Computed values

rhombohedral Ta3P6TeO24 (space group R3) by r2SCAN → valence-band effective DOS at 300 K 5.9e+20 cm⁻³